First-principles data

HSEsol gives a (010)-oriented monoclinic Cu$_2$SnS$_3$ surface (16.9 Å slab) a theoretical direct band gap of 0.783 eV.

GGA-PBEsol gives a W substitutional on Nb in Zr$_2$NbC$_2$N in #164 (sublattice concentration 1/4) a density of states within about 0.4 eV of the Fermi energy of 0.276 states/eV per atom.

GGA-PBE gives a neutral H interstitial in RbKH2 in R-3m (28-atom cell) a largest displacement of a host atom of 1.141 Å.

GGA-PBE predicts that a B substitutional on Si (site 2 of 2) in Ge$_6$Si in #8 (sublattice concentration 1/6) has a lattice parameter a of 6.955 Å, a lattice parameter b of 4.012 Å, a lattice constant c of 23.05 Å, a doped-site bond distance d$_{avg}$, averaged over the 4 nearest neighbours of 2.176 Å and a volume change per atom of -2.466 %.

PET-MAD-S 1.6 (machine-learned potential) predicts that a Si substitutional on In (site 1 of 2) in In$_2$Ga$_3$As$_5$ in #8 (sublattice concentration 1/6) has a substitutional energy of 0.5 eV.

PET-OMat-S (machine-learned potential) predicts that a substitutional Fe impurity in Ag in #225 (sublattice concentration 1/27) has a substitutional energy of 1.3 eV.

revPBE predicts that ScInGeSiO$_7$ in #1 has a direction-averaged hole mass m$_h$ (harmonic mean) of 2.304 m₀.

GGA-PBE gives a (0001)-oriented hexagonal TaSi$_2$ surface (4.4 Å slab) a nearest-neighbor distance averaged over all atoms of 2.583 Å, a slab thickness d between the centres of the outermost atoms of 2.413 Å and a shortest interatomic distance of 2.583 Å.

GGA-PBEsol gives a Hf substitutional on Zr (site 2 of 2) in ZrTiN$_2$ in #12 (dopant: Hf, 16.7%) a density of states within about 0.4 eV of the Fermi energy of 0.393 states/eV per atom.

rVV10 gives HfSnS$_4$ in #10 an average volume per atom of 23 Å3/atom.

GGA-PBE gives a (110)-oriented RuNi$_2$Si$_6$ surface in #71 (9.5 Å slab) an E$_{surf}$ of 1.2 J m-2.

GGA-PBE predicts that Co$_2$Cu in #139 has a formation energy of 0.1 eV per atom.